DFT results

With DFT-r2SCAN, we obtain for Dy2Rh12As7 in P-3 (remark: 4f moments left out) a net magnetization of 0.00 Bohr magnetons per atom.
With B3LYP, we obtain for Ba8Sr7Bi8PdIn8O48 in P1, no. 1 a net magnetization of 0.00 Bohr magnetons per atom.
Calculations on Ca5Pd6Ge6 in Im-3m, no. 229 with DFT-r2SCAN yield a net magnetization of 0.00 Bohr magnetons per atom.
Calculations on CaY3 in P-6m2, no. 187 with DFT-r2SCAN (remark: the magnetic order is undecided) yield a net magnetization of 0.06 Bohr magnetons per atom.